We ran GGA-PBEsol on the point defect Sn_Ga (next to 6 Ga and 6 Ti) in Ti3TaGa2N2 in P3m1, trigonal (1 of 8 replaced) and found that its average DOS within approximately ±0.4 eV of the Fermi level is 0.454 states/eV per atom. When SrPdIn4 in Cmcm, orthorhombic is calculated with r²SCAN+SOC, the average DOS within approximately ±0.4 eV of the Fermi level is 0.366 states/eV per atom. We ran GGA-PBEsol on Cr substituting for Ni in LaNiO2 in P4/mmm (1 in 8) and found that its average DOS within approximately ±0.4 eV of the Fermi level is 0.257 states/eV per atom, its spin polarization ratio near the Fermi energy is 14.74 %, its net μ_spin per cell is 1.973 μ_B and its maximum local spin moment is 2.446 μ_B. When Ag2GaS3 in Cc, monoclinic is calculated with vdW-DF-cx, the average DOS within approximately ±0.4 eV of the Fermi level is 0.522 states/eV per atom. When the point defect Ga_Si in YCuSi in P4/nmm, tetragonal (1 of 8 replaced) is calculated with DFT-LDA, the average DOS within approximately ±0.4 eV of the Fermi level is 0.440 states/eV per atom. We ran HSE on a neutral Ni-on-Pt antisite (next to 1 Ge, 4 Ni, 4 Pt and 4 Si) in Pt2Ni2GeSi in P4mm (24-atom cell) and found that its average DOS within approximately ±0.4 eV of the Fermi level is 0.127 states/eV per atom. We ran r²SCAN+SOC on BaGaP2O8 in C2/m, monoclinic and found that its average DOS within approximately ±0.4 eV of the Fermi level is 0.683 states/eV per atom. When Zr3Pt2PdAlIn2 in Amm2, orthorhombic is calculated with HSE, the average DOS within approximately ±0.4 eV of the Fermi level is 0.260 states/eV per atom. When the point defect Hf_Y (next to 4 Al and 4 Zn) in Y4ZnAl3 in P4/mmm, tetragonal (Hf doping level: 25%) is calculated with DFT-LDA, the average DOS within approximately ±0.4 eV of the Fermi level is 0.534 states/eV per atom. We ran vdW-DF-cx on CaPtSi in P213, cubic and found that its average DOS within approximately ±0.4 eV of the Fermi level is 0.320 states/eV per atom. When the point defect Mo_V in A15 V3Ge (Mo doping level: 4.17%) is calculated with optPBE-vdW, the average DOS within approximately ±0.4 eV of the Fermi level is 1.262 states/eV per atom. When Hf substituting for Al in C11b Cr2Al in I4/mmm (1 in 9) is calculated with GGA-PBEsol, the average DOS within approximately ±0.4 eV of the Fermi level is 0.783 states/eV per atom. When the point defect Cu_Mg (site 2 of 2) in Mg3Sc9O2 in P-3m1, trigonal (1 of 6 replaced) is calculated with GGA-PBEsol, the average DOS within approximately ±0.4 eV of the Fermi level is 0.954 states/eV per atom. We ran r²SCAN on Sr substituting for Ba in BaMg2 in P63/mmc (1 in 12) and found that its average DOS within approximately ±0.4 eV of the Fermi level is 0.761 states/eV per atom. We ran r²SCAN on the point defect Vac_Mg^0 in EuMg2Sb2 in P-3m1, trigonal (30-site supercell) and found that its average DOS within approximately ±0.4 eV of the Fermi level is 1.331 states/eV per atom, its spin polarization ratio near the Fermi energy is 93.40 %, its net μ_spin per cell is 40.03 μ_B and its maximum local spin moment is 6.469 μ_B. When the point defect P_Te (site 1 of 3) in Pt3PdTe8 in C2/m, monoclinic (1 of 24 replaced) is calculated with GGA-PBEsol, the average DOS within approximately ±0.4 eV of the Fermi level is 0.392 states/eV per atom. When a neutral Nb vacancy (site 1 of 2) in TaNb2WSe8 in Pmm2 (48-atom cell) is calculated with HSE06+D3(BJ), the average DOS within approximately ±0.4 eV of the Fermi level is 0.331 states/eV per atom. When the point defect Zr_Y in Y2CuSe in R-3m, rhombohedral (1 of 14 replaced) is calculated with SOGGA, the average DOS within approximately ±0.4 eV of the Fermi level is 0.696 states/eV per atom. When the point defect Vac_Ti^0 in TiAl2 in P63/mmc, hexagonal (36-site supercell) is calculated with GGA-PBEsol, the average DOS within approximately ±0.4 eV of the Fermi level is 0.525 states/eV per atom. When MgZr6N in P-1 is calculated with HSE, the average DOS within approximately ±0.4 eV of the Fermi level is 0.654 states/eV per atom. When Cd substituting for Zr in Zr4Co7Ge6 in Im-3m (1 in 8) is calculated with r²SCAN (remark: doubtful: the average over energy may be far from the value at the Fermi level itself, and can even change the other way), the average DOS within approximately ±0.4 eV of the Fermi level is 0.427 states/eV per atom. We ran GGA-PBEsol on the point defect Ir_Ru^0 in MgRuIrGe in F-43m, cubic (32-site supercell) and found that its average DOS within approximately ±0.4 eV of the Fermi level is 0.390 states/eV per atom. We ran TM on Be substituting for Al in NiAl2O4 in I41/amd (1 in 8) and found that its average DOS within approximately ±0.4 eV of the Fermi level is 0.359 states/eV per atom, its spin polarization ratio near the Fermi energy is -100 %, its net μ_spin per cell is 9 μ_B and its maximum local spin moment is 1.734 μ_B. We ran rev-vdW-DF2 on TaSe2 in Cmcm and found that its average DOS within approximately ±0.4 eV of the Fermi level is 0.665 states/eV per atom.